DFT (r2SCAN) gives the potassium sodium hafnium oxide K₃NaHf₂O₆ [C2/m] an absolute value of the nuclear quadrupole coupling constant of hafnium of 798 MHz and a highest nuclear quadrupole resonance frequency of hafnium of 171 MHz.
DFT (r2SCAN) gives intermetallic NbRu₂Cu [P4/mmm] an absolute value of the nuclear quadrupole coupling constant of ruthenium of 52.5 MHz, a highest nuclear quadrupole resonance frequency of ruthenium of 14.2 MHz, a Cu-site Vzz of -1.08 ×10²¹ V/m², an EFG asymmetry (Cu) of 0.00, an absolute value of the nuclear quadrupole coupling constant of copper of 5.75 MHz and a highest nuclear quadrupole resonance frequency of copper of 2.87 MHz.
DFT (r2SCAN) gives the scandium magnesium gold silicide ScMgAu₂Si₂ [P6̄m2] an absolute value of the nuclear quadrupole coupling constant of magnesium of 3.01 MHz, a highest nuclear quadrupole resonance frequency of magnesium of 0.902 MHz, a Si-site Vzz of 4.20 ×10²¹ V/m² and an EFG asymmetry (Si) of 0.00.
DFT (r2SCAN) predicts that intermetallic LaZrTi [P4/nmm] has an absolute value of the nuclear quadrupole coupling constant of zirconium of 7.95 MHz, a highest nuclear quadrupole resonance frequency of zirconium of 2.39 MHz, a Ti-site Vzz of 3.00 ×10²¹ V/m², an EFG asymmetry (Ti) of 0.00, an absolute value of the nuclear quadrupole coupling constant of titanium of 17.9 MHz and a highest nuclear quadrupole resonance frequency of titanium of 3.84 MHz.
DFT (r2SCAN) gives La2RuGa [P21/m] an absolute value of the nuclear quadrupole coupling constant of gallium of 14.3 MHz and a highest nuclear quadrupole resonance frequency of gallium of 7.28 MHz.
DFT (r2SCAN) predicts that LaNbGa [P4/nmm] has an absolute value of the nuclear quadrupole coupling constant of niobium of 15.4 MHz, a highest nuclear quadrupole resonance frequency of niobium of 2.57 MHz, a Ga-site Vzz of -1.59 ×10²¹ V/m², an EFG asymmetry (Ga) of 0.00, an absolute value of the nuclear quadrupole coupling constant of gallium of 6.59 MHz and a highest nuclear quadrupole resonance frequency of gallium of 3.30 MHz.
r2SCAN+rVV10 gives the cesium gadolinium magnesium sulfide CsGdMgS₃ [Cmcm] an absolute value of the nuclear quadrupole coupling constant of gadolinium of 295 MHz, a highest nuclear quadrupole resonance frequency of gadolinium of 155 MHz, a Mg-site Vzz of -1.56 ×10²¹ V/m², an EFG asymmetry (Mg) of 0.37, an absolute value of the nuclear quadrupole coupling constant of magnesium of 7.50 MHz and a highest nuclear quadrupole resonance frequency of magnesium of 2.19 MHz.
DFT (r2SCAN) gives the zirconium copper antimonide Zr₂CuSb₃ [P4̄m2] an absolute value of the nuclear quadrupole coupling constant of copper of 23.4 MHz and a highest nuclear quadrupole resonance frequency of copper of 11.7 MHz.
DFT (r2SCAN) predicts that PdBa₂O₂F₂ [I4/mmm] has an absolute value of the nuclear quadrupole coupling constant of oxygen of 10.5 MHz, a highest nuclear quadrupole resonance frequency of oxygen of 3.13 MHz, a F-site Vzz of 1.30 ×10²¹ V/m² and an EFG asymmetry (F) of 0.00.
DFT (r2SCAN) predicts that intermetallic SrMgSn [P6̄2m] has an absolute value of the nuclear quadrupole coupling constant of magnesium of 2.90 MHz and a highest nuclear quadrupole resonance frequency of magnesium of 0.771 MHz.
DFT (r2SCAN) predicts that the barium copper manganese sulfide BaCuMnS₃ [Cmcm] has an absolute value of the nuclear quadrupole coupling constant of copper of 8.28 MHz, a highest nuclear quadrupole resonance frequency of copper of 4.14 MHz, a Mn-site Vzz of 1.77 ×10²¹ V/m², an EFG asymmetry (Mn) of 0.55, an absolute value of the nuclear quadrupole coupling constant of manganese of 14.1 MHz and a highest nuclear quadrupole resonance frequency of manganese of 4.03 MHz.
DFT (r2SCAN) predicts that the strontium lanthanum carbide SrLaC₄ [C2/m] has an absolute value of the nuclear quadrupole coupling constant of lanthanum of 67.0 MHz and a highest nuclear quadrupole resonance frequency of lanthanum of 14.3 MHz.
DFT (r2SCAN) gives ZrTa(PO4)3 [R3c] an absolute value of the nuclear quadrupole coupling constant of tantalum of 4.46 MHz, a highest nuclear quadrupole resonance frequency of tantalum of 0.955 MHz, a P-site Vzz of -2.29 ×10²¹ V/m² and an EFG asymmetry (P) of 0.37.
r2SCAN+rVV10 gives the cesium lithium thallium bromide CsLiTlBr₃ [P2₁/m] an absolute value of the nuclear quadrupole coupling constant of lithium of 0.056 MHz, a highest nuclear quadrupole resonance frequency of lithium of 0.032 MHz, a Tl-site Vzz of -3.33 ×10²¹ V/m² and an EFG asymmetry (Tl) of 0.41.
r2SCAN+rVV10 predicts that the potassium lithium strontium bromide K₂LiSrBr₅ [Cmc2₁] has an absolute value of the nuclear quadrupole coupling constant of strontium of 17.8 MHz and a highest nuclear quadrupole resonance frequency of strontium of 2.75 MHz.
r2SCAN+rVV10 gives the magnesium manganese selenide MgMnSe₂ [Pna2₁] an absolute value of the nuclear quadrupole coupling constant of manganese of 0.534 MHz and a highest nuclear quadrupole resonance frequency of manganese of 0.158 MHz.
DFT (r2SCAN) predicts that CuSr₂O₂I [R3̄m] has an absolute value of the nuclear quadrupole coupling constant of copper of 54.3 MHz, a highest nuclear quadrupole resonance frequency of copper of 27.1 MHz, an O-site Vzz of 5.39 ×10²¹ V/m², an EFG asymmetry (O) of 0.00, an absolute value of the nuclear quadrupole coupling constant of oxygen of 3.34 MHz and a highest nuclear quadrupole resonance frequency of oxygen of 1.00 MHz.
DFT (r2SCAN) predicts that intermetallic Sr₂MgAu₃Zn₄ [P4̄m2] has an absolute value of the nuclear quadrupole coupling constant of magnesium of 2.33 MHz and a highest nuclear quadrupole resonance frequency of magnesium of 0.698 MHz.
DFT (r2SCAN) gives Ca8Mg2In [Imm2] an absolute value of the nuclear quadrupole coupling constant of indium of 140 MHz and a highest nuclear quadrupole resonance frequency of indium of 23.4 MHz.
DFT (r2SCAN) gives Sc4SnCBi [Cmcm] an absolute value of the nuclear quadrupole coupling constant of bismuth of 116 MHz and a highest nuclear quadrupole resonance frequency of bismuth of 19.2 MHz.
DFT (r2SCAN) predicts that Ca3Mg2In2 [Immm] has an absolute value of the nuclear quadrupole coupling constant of indium of 353 MHz and a highest nuclear quadrupole resonance frequency of indium of 58.2 MHz.
r2SCAN+rVV10 predicts that C₁₅H₁₁Br₂CuN₂O [P1̄] has an absolute value of the nuclear quadrupole coupling constant of oxygen of 7.98 MHz and a highest nuclear quadrupole resonance frequency of oxygen of 2.36 MHz.
DFT (r2SCAN) gives Zr3Nb2Ir3 [P63/mcm] an absolute value of the nuclear quadrupole coupling constant of niobium of 49.7 MHz and a highest nuclear quadrupole resonance frequency of niobium of 8.29 MHz.
DFT (r2SCAN) gives intermetallic LaSc₂Pd₂ [I4/mmm] an absolute value of the nuclear quadrupole coupling constant of scandium of 7.02 MHz, a highest nuclear quadrupole resonance frequency of scandium of 1.51 MHz, a Pd-site Vzz of -7.91 ×10²¹ V/m², an EFG asymmetry (Pd) of 0.00, an absolute value of the nuclear quadrupole coupling constant of palladium of 126 MHz and a highest nuclear quadrupole resonance frequency of palladium of 37.9 MHz.